VSe (vanadium(II) selenide) (P63/mmc), biaxially strained by +1.2% in the (10-10) plane / DFT-HSE06 (remark: not the ground state) / magnetic moment per atom 1.5 μB/atom
ordered K1.5Na0.5CrF6 (P-4m2) / PBE+U / V/N 16 Å³/atom
PtCu2Al3 (P4/mmm) / LAK / average DOS within approximately ±0.2 eV of the Fermi level 0.229 states/eV per atom
C9SeTe2Zn9 (P-62m) / DFT-PBEsol / V/N 13 Å³/atom
Ba3Lu2S6 (I4/mmm) / MACE-MPA-0 (machine-learned potential) (remark: without LO-TO splitting) / highest Γ-point phonon frequency 354 cm⁻¹
MgMnRh2 (Fm-3m) / DFT-r2SCAN (remark: not the ground state) / E_f -0.5 eV per atom
Al2B6Zn (P6/mmm) / PET-OMAD-S (machine-learned potential) / elastic modulus C11 524.4 GPa / elastic modulus C12 77.95 GPa / elastic modulus C13 0.51 GPa / elastic modulus C33 351.4 GPa / elastic modulus C44 -0.23 GPa
Hf5Al2N3 (R-3m), -0.5% uniaxial strain along [11-20] / DFT-HSE06 / average DOS within approximately ±0.2 eV of the Fermi level 0.265 states/eV per atom
AuNaS (P63/mmc) / DFT-PBEsol (remark: without LO-TO splitting) / highest Γ-point phonon frequency 176 cm⁻¹
Cs2MnCl4 (dicesium manganese tetrachloride) (I4/mmm) / HISS (remark: not the ground state) / elastic Debye temperature θD 170.9 K
Au4CaP2 (R-3m) / PET-MAD-S 1.6 (machine-learned potential) / V/N 19 Å³/atom
Co4Si (I4/m), spins antiparallel between neighbouring (001) planes / PBEsol+SOC / magnetic moment per atom 0.0 μB/atom
AgInPd2Sc4 (R-3m), biaxially strained by +0.5% in the (11-20) plane / DFT-r2SCAN / V/N 20 Å³/atom
PtRuTiZn (F-43m) / OFR2 / average DOS within approximately ±0.4 eV of the Fermi level 0.203 states/eV per atom
AsIn7Sb6 (I-4m2) / rev-vdW-DF2 (remark: doubtful: it includes the strain energy of another functional's geometry) / E_f -0.1 eV per atom
CrHfN4Ti2 (R3m), under 8 GPa pressure / OFR2 / magnetic moment per atom 0.3 μB/atom